Simulation summary

DFT (PBEsol) predicts that a (001) film of ZnNi$_4$O$_5$ (about 7 Å thick ({110} on the underlying cubic axes), with Fe for the outermost Ni) has a theoretical bandgap energy of 0.0 eV.